Computed values

With PBEsol, we obtain for CaAgO<sub>2</sub> [#67] (under uniaxial strain of -2.4% in the [001] direction) a lattice constant a of 6.886 Å, a lattice constant b of 9.075 Å, a lattice constant c of 3.312 Å, a density of 5.775 g/cm³, a mean distance to the nearest neighbour of 2.192 Å and a shortest distance from Ag to its first shell of neighbours of 2.092 Å.